Simulation summary

crystal	space group	case	functional	remark	substitution energy E_sub [eV]
Al4NbNi2Ta	Cm, No. 8	W_Ta, site fraction 1/4	DFT (LDA)	doubtful: it includes the strain energy of another functional's geometry	0.32
Ba2BiNbO6	C2/c, No. 15	Zr_Bi, site fraction 1/4	MACE-MPA-0+D3(BJ) (machine-learned potential)	-	-5.91
AgAl2AuO4	P-6m2, No. 187	Ge_Al, site fraction 1/8	MACE-MPA-0 (machine-learned potential)	-	3.78
ZrB2 (zirconium boride)	P-3m1, No. 164	Mo_Zr, site fraction 1/18	SOGGA	-	2.38
AgF4Pd	C2/c, No. 15	O_F (2-fold site), site fraction 1/16	DFT (PBEsol)	-	1.08
Si7C	I-42m	B substituting for C, 1 in 8	DFT (LDA)	doubtful: it includes the strain energy of another functional's geometry	0.17
Co3O6Y	C2/m, No. 12	Mn_Co (site 1 of 2), site fraction 1/9	DFT (PBEsol)	doubtful	-1.00
Al2InN6Sc3	Pm, No. 6	Zr_Sc (site 2 of 3), site fraction 1/6	r2SCAN+D3(BJ)-ATM	-	1.15
Cu3SiTe4	I-42m	Co substituting for Cu (site 2 of 2), 1 in 12	SevenNet-0 (machine-learned potential)	-	0.36
AsIn4PSb2	P3m1, No. 156	Se_As, site fraction 1/4	mBEEF	doubtful: it includes the strain energy of another functional's geometry	0.07
Al4Ga3La2Zn	P-4m2, No. 115	Hg_Ga (5-fold site), site fraction 1/12	r2SCAN+SOC	doubtful: it includes the strain energy of another functional's geometry	-0.18
BaH5O3Br	P4/nmm	F substituting for O (1-fold site), 1 in 12	rVV10	-	1.48
ordered In0.75Al0.25Sb	Cm, No. 8	Si_Sb (site 7 of 8), site fraction 1/16	PET-OMAD-S (machine-learned potential)	-	0.93
epsilon-titanium(II) oxide	-	Pd_Ti (6-fold site), site fraction 1/18	DFT (r2SCAN)	-	5.57
orthorhombic cadmium orthostannate	-	P_O (5-fold site), site fraction 1/16	DFT (LDA)	doubtful: it includes the strain energy of another functional's geometry	5.40
kesterite-type copper zinc tin sulfide	-	Si_S, site fraction 1/16	DFT (LDA)	doubtful: it includes the strain energy of another functional's geometry	2.71
C4Hf4Nb	I4/m, No. 87	niobium-site vanadium, site fraction 1/4	MACE-MPA-0 (machine-learned potential)	-	0.45
C2InMgTi4	P-6m2, No. 187	Pb_Mg, site fraction 1/4	DFT (PBEsol)	-	-1.38
TiAl3-type Pd3In	I4/mmm	Pb substituting for In, 1 in 8	r2SCAN+SOC	doubtful: it includes the strain energy of another functional's geometry	0.86
MgZn5Te6	P3m1	Au substituting for Zn (site 2 of 5), 1 in 15	DFT (LDA)	doubtful: it includes the strain energy of another functional's geometry	1.55
orthorhombic indium(II) sulfide	-	Be_S, site fraction 1/16	DFT (PBEsol)	-	3.25
stannite-type Cu2GeMnSe4	-	Co_Cu, site fraction 1/8	DFT (r2SCAN)	doubtful: it includes the strain energy of another functional's geometry	0.85
V2CS	R-3m	P substituting for S, 1 in 7	TM	doubtful: it includes the strain energy of another functional's geometry	0.69
Al4AsSb3	I-42m	Sn substituting for Al (site 1 of 2), 1 in 16	PET-OMat-S+D3(BJ) (machine-learned potential)	-	0.65
Ag2S6SbV3	P31m, No. 157	Cl_S (3-fold site), site fraction 1/18	r2SCAN+SOC	-	-0.09
Rb2AuBi	Cmcm	Pt substituting for Au, 1 in 8	DFT (PBEsol)	-	0.91
α-yttrium trialuminide	-	Si_Al, site fraction 1/18	LAK	doubtful: it includes the strain energy of another functional's geometry	0.14
C15 ytterbium dialuminide	-	Si_Al, site fraction 1/16	r2SCAN+rVV10	-	-0.08
2H-tantalum(IV) sulfide	-	Sn_Ta, site fraction 1/8	rVV10	-	3.96
AlAs2In5P4	Pm, No. 6	Sn_Al, site fraction 1/4	r2SCAN+rVV10	doubtful	1.89
As3Ca2Cu4Ge	C222, No. 21	Pb_As (4-fold site), site fraction 1/9	PET-OMat-S (machine-learned potential)	-	1.09
ordered Cd0.75Zn0.25S	R3m, No. 160	In_Zn, site fraction 1/4	PET-MAD-S 1.6 (machine-learned potential)	-	0.65